DFT results

With r2SCAN meta-GGA, we obtain for Mn2Au5 intermetallic [C2/m] a permittivity at 633 nm (ε1) of -8.4 and a permittivity at 633 nm (ε2) of 24.
With r2SCAN meta-GGA, we obtain for Ti8PdSn2 intermetallic [C2/m] a nearest neighbours (Ti–Pd) of 2.61 Å, a nearest neighbours (Ti–Ti) of 2.69 Å and a nearest neighbours (Ti–Sn) of 2.85 Å.
Calculations on the barium zinc indium germanide Ba2Zn3InGe4 [P-4m2] with r2SCAN meta-GGA yield a resistivity times mean free path along worst axis of 339 ×10⁻¹⁶ Ω m².
Calculations on Sc2MgPd2 [P4/mbm] with r2SCAN meta-GGA yield a shear modulus of 17.2 GPa, a Young's modulus of 48.8 GPa, a Poisson ratio of 0.41, a density of 5.67 g/cm³, a hydrostatic bulk modulus of 95.0 GPa and a universal anisotropy index of 8.7.